Simulation summary

r²SCAN predicts that a neutral Zn vacancy (V_{Zn}) in tetragonal ZnNiPt₂ (space group P4/mmm) (32-atom cell) has an average nearest-neighbor outward relaxation at the defect site of -0.036 angstrom and a maximum host-atom displacement of 0.040 angstrom.
r²SCAN+rVV10 gives tetragonal Ga₃Ni₂Ru (space group P4/mmm) an atomic volume of 12 Å³ per atom.
WC predicts that TiZrCN (space group R3m) has a D(E) averaged from about 0.4 eV below to about 0.4 eV above EF of 0.300 states/eV per atom.
PBEsol+DMFT predicts that substitutional Nb on the Ti site (Nb_{Ti}) in cubic Fe₄MnTi (space group F4̄3m) (1 in 4) has a highest long-lived on-site d-electron moment in the paramagnetic (PM) phase of 3.574 μB and a largest equal-time local magnetic moment of any d shell of 3.732 μB.
LAK predicts that substitutional B on the C site (B_{C}) in rhombohedral TaTiCN (space group R3m) (1 in 7) (remark: doubtful: it includes the strain energy of another functional's geometry) has an energy of substitution of 0.5 eV.
GGA-PBEsol predicts that orthorhombic BiNa₂Rb (space group Pmmn) (remark: without LO-TO splitting) has a highest phonon wavenumber at q = 0 (without LO–TO splitting) of 178 1/cm.
optPBE-vdW predicts that neutral Se on the Te site (Se_{Te}) (site 1 of 2) in monoclinic Te₃Se₄ (space group C2/m) (35-atom cell) has a computed energy separation between the highest filled and lowest empty states of 0.024 eV.
GGA-PBEsol predicts that substitutional Ga on the Al site (Ga_{Al}) in hexagonal Al₃Zr₅N (space group P6₃/mcm) (1 in 12) has a D(E) averaged from about 0.4 eV below to about 0.4 eV above EF of 0.704 states/eV per atom.